DFT results

Formula, Functional, Remark, Result
Ni substituting for Mo in free-standing monolayer 2H-MoS2, DFT-HSE06, "a hybrid suits the metal reservoir poorly; a lower bound, as the guest's own compounds aren't counted; not checked against measurements", "defect formation energy in the neutral charge state, Mo-rich limit, bulk fcc Ni as the Ni reservoir 5.03 eV; defect formation energy in the neutral charge state, S-rich limit, bulk fcc Ni as the Ni reservoir 2.10 eV"
vacancy of S in free-standing monolayer WS2 (2H) under 2% biaxial compression, rev-vdW-DF2, not checked against measurements, "E_f^0 referenced to α-sulfur 2.57 eV; ΔE_f, neutral charge state, W-rich conditions 1.35 eV; ΔE_f, neutral charge state, S-rich conditions 2.57 eV"